First-principles data

K2TlWBr8 (space group P-1) by r2SCAN+U+rVV10 => average electron effective mass 3.60 m_0
Ba3CoMn2O9 (space group C2/m) by r2SCAN+U => average electron effective mass 12.00 m_0
Li2MnUCl8 (space group P2/m) by r2SCAN+U+rVV10 => average electron effective mass 18.00 m_0
Ba3MgSi2 (space group Ibam) by r²SCAN => average electron effective mass 0.33 m_0
Cs2LiBiBr6 (space group Fm-3m) by r2SCAN+rVV10 => average electron effective mass 0.53 m_0
C14H19NO2 (space group P2_1) by r2SCAN+rVV10 => average electron effective mass 11.00 m_0
Ag2CuF4 (space group C2/m) by r²SCAN => average electron effective mass 0.50 m_0
LiBaAlP2 (space group C2/m) by r²SCAN => average electron effective mass 0.41 m_0